Compound	Symmetry	Case	Functional	Remark	Result
Cu2Al3	P-3m1	averaged over orientations, single crystal with fully diffuse surfaces	r2SCAN + a Boltzmann size-effect model	not checked against measurements; its bulk resistivity comes from a calculation that missed its lab check	ρ(295 K) of a square wire, w = h = 5 nm 34.4 μΩ-cm; ρ(295 K) of a square wire, w = h = 10 nm 20.5 μΩ-cm; ρ(295 K) of a square wire, w = h = 20 nm 13.4 μΩ-cm; ρ(295 K) of a square wire, w = h = 50 nm 9.16 μΩ-cm
AuCu3-type YSn3	Pm-3m	(110) top surface, current in that plane and perpendicular to [001], single crystal with fully diffuse surfaces	r2SCAN + a Boltzmann size-effect model	not checked against measurements; its bulk resistivity comes from a calculation that missed its lab check; the phonons aren't converged	ρ(295 K) of a square wire, w = h = 5 nm 44.7 μΩ-cm; ρ(295 K) of a square wire, w = h = 10 nm 36.1 μΩ-cm; ρ(295 K) of a square wire, w = h = 20 nm 31.9 μΩ-cm
tetragonal Al4Ca	I4/mmm, No. 139	(100) single crystal, transport along [010], fully diffuse surface scattering (p = 0)	r2SCAN + a Boltzmann size-effect model	not checked against measurements; its bulk resistivity comes from a calculation that missed its lab check	ρ(295 K) of a square wire, w = h = 5 nm 43.7 μΩ-cm; ρ(295 K) of a square wire, w = h = 10 nm 30.6 μΩ-cm; ρ(295 K) of a square wire, w = h = 20 nm 24.0 μΩ-cm
cubic Cu	Fm-3m, No. 225	orientation-averaged, single crystal, diffuse surface scattering (p = 0)	PBEsol + a Boltzmann size-effect model	not checked against measurements	ρ(295 K) of a square wire, w = h = 5 nm 14.4 μΩ-cm; ρ(295 K) of a square wire, w = h = 10 nm 8.03 μΩ-cm; ρ(295 K) of a square wire, w = h = 20 nm 4.81 μΩ-cm; ρ(295 K) of a square wire, w = h = 50 nm 2.85 μΩ-cm
orthorhombic Ca2MgPd2	Immm, No. 71	(010) single crystal, transport along [100], fully diffuse surface scattering (p = 0)	r2SCAN + a Boltzmann size-effect model	not checked against measurements; its bulk resistivity comes from a calculation that missed its lab check	ρ(295 K) of a square wire, w = h = 5 nm 23.9 μΩ-cm; ρ(295 K) of a square wire, w = h = 10 nm 15.0 μΩ-cm; ρ(295 K) of a square wire, w = h = 20 nm 10.4 μΩ-cm
alpha-WC	-	orientation-averaged, single crystal, diffuse surface scattering (p = 0)	r2SCAN + a Boltzmann size-effect model	not checked against measurements; its bulk resistivity comes from a calculation that missed its lab check	ρ(295 K) of a square wire, w = h = 5 nm 69.1 μΩ-cm; ρ(295 K) of a square wire, w = h = 10 nm 41.1 μΩ-cm; ρ(295 K) of a square wire, w = h = 20 nm 26.8 μΩ-cm; ρ(295 K) of a square wire, w = h = 50 nm 18.0 μΩ-cm
hexagonal Ti5Si3	P63/mcm, No. 193	monocrystalline with (0001) top facet, current flow in the plane of that facet and normal to [11-20], zero surface specularity	r2SCAN + a Boltzmann size-effect model	not checked against measurements; its bulk resistivity comes from a calculation that missed its lab check	ρ(295 K) of a square wire, w = h = 5 nm 111 μΩ-cm; ρ(295 K) of a square wire, w = h = 10 nm 84.4 μΩ-cm; ρ(295 K) of a square wire, w = h = 20 nm 71.9 μΩ-cm
CrB-type ZrAl	Cmcm, No. 63	orientation-averaged, single crystal, diffuse surface scattering (p = 0)	PBEsol + a Boltzmann size-effect model	not checked against measurements; its bulk resistivity comes from a calculation that missed its lab check	ρ(295 K) of a square wire, w = h = 5 nm 79.0 μΩ-cm; ρ(295 K) of a square wire, w = h = 10 nm 60.3 μΩ-cm; ρ(295 K) of a square wire, w = h = 20 nm 51.2 μΩ-cm; ρ(295 K) of a square wire, w = h = 50 nm 46.2 μΩ-cm
orthorhombic Rh2Si	Pnma, No. 62	(111) single crystal, transport along [1-10], fully diffuse surface scattering (p = 0)	r2SCAN + a Boltzmann size-effect model	not checked against measurements; its bulk resistivity comes from a calculation that missed its lab check	ρ(295 K) of a square wire, w = h = 5 nm 91.9 μΩ-cm; ρ(295 K) of a square wire, w = h = 10 nm 76.1 μΩ-cm; ρ(295 K) of a square wire, w = h = 20 nm 68.5 μΩ-cm
B2 MgAg	Pm-3m, No. 221	(111) single crystal, transport along [10-1], fully diffuse surface scattering (p = 0)	r2SCAN + a Boltzmann size-effect model	not checked against measurements; its bulk resistivity comes from a calculation that missed its lab check	ρ(295 K) of a square wire, w = h = 5 nm 25.4 μΩ-cm; ρ(295 K) of a square wire, w = h = 10 nm 14.3 μΩ-cm; ρ(295 K) of a square wire, w = h = 20 nm 8.80 μΩ-cm
hexagonal LuPdIn	P-62m, No. 189	monocrystalline with (10-11) top facet, current flow in the plane of that facet and normal to [-12-10], zero surface specularity	r2SCAN + a Boltzmann size-effect model	not checked against measurements; its bulk resistivity comes from a calculation that missed its lab check; the phonons aren't converged	ρ(295 K) of a square wire, w = h = 5 nm 99.6 μΩ-cm; ρ(295 K) of a square wire, w = h = 10 nm 73.5 μΩ-cm; ρ(295 K) of a square wire, w = h = 20 nm 60.6 μΩ-cm
nickeline (NiAs)	-	monocrystalline with (10-10) top facet, current flow in the plane of that facet and normal to [-12-10], zero surface specularity	r2SCAN + a Boltzmann size-effect model	not checked against measurements; its bulk resistivity comes from a calculation that missed its lab check; the lattice has imaginary phonons at 295 K in one or more functionals	ρ(295 K) of a square wire, w = h = 5 nm 31.5 μΩ-cm; ρ(295 K) of a square wire, w = h = 10 nm 22.6 μΩ-cm; ρ(295 K) of a square wire, w = h = 20 nm 18.0 μΩ-cm
tetragonal V3B2	P4/mbm, No. 127	monocrystalline with (100) top facet, current flow in the plane of that facet and normal to [001], zero surface specularity	r2SCAN + a Boltzmann size-effect model	not checked against measurements; its bulk resistivity comes from a calculation that missed its lab check	ρ(295 K) of a square wire, w = h = 5 nm 57.3 μΩ-cm; ρ(295 K) of a square wire, w = h = 10 nm 34.2 μΩ-cm; ρ(295 K) of a square wire, w = h = 20 nm 22.6 μΩ-cm
VRh3	Pm-3m	averaged over orientations, single crystal with fully diffuse surfaces	r2SCAN + a Boltzmann size-effect model	not checked against measurements; its bulk resistivity comes from a calculation that missed its lab check	ρ(295 K) of a square wire, w = h = 5 nm 28.6 μΩ-cm; ρ(295 K) of a square wire, w = h = 10 nm 19.5 μΩ-cm; ρ(295 K) of a square wire, w = h = 20 nm 14.8 μΩ-cm; ρ(295 K) of a square wire, w = h = 50 nm 12.0 μΩ-cm
AlB2-type TaB2	P6/mmm	averaged over orientations, single crystal with fully diffuse surfaces	r2SCAN + a Boltzmann size-effect model	not checked against measurements; its bulk resistivity comes from a calculation that missed its lab check	ρ(295 K) of a square wire, w = h = 5 nm 23.1 μΩ-cm; ρ(295 K) of a square wire, w = h = 10 nm 17.1 μΩ-cm; ρ(295 K) of a square wire, w = h = 20 nm 14.2 μΩ-cm; ρ(295 K) of a square wire, w = h = 50 nm 12.5 μΩ-cm
LuRh3B2	P6/mmm	(10-11) top surface, current along [-12-10], single crystal with fully diffuse surfaces	r2SCAN + a Boltzmann size-effect model	not checked against measurements; its bulk resistivity comes from a calculation that missed its lab check	ρ(295 K) of a square wire, w = h = 5 nm 178 μΩ-cm; ρ(295 K) of a square wire, w = h = 10 nm 132 μΩ-cm; ρ(295 K) of a square wire, w = h = 20 nm 110 μΩ-cm